Computed values

AlCu2OSe3Tl (P1, #1) by SevenNet-0 (machine-learned potential) => Hill shear modulus 14.31 GPa, modulus of elasticity (Hill average) 39.42 GPa, Poisson's ratio (Voigt–Reuss–Hill average) 0.377, speed of sound (longitudinal, polycrystalline) 3.457 km s⁻¹, polycrystalline shear wave velocity 1.535 km s⁻¹, Debye temperature (elastic) 187.2 K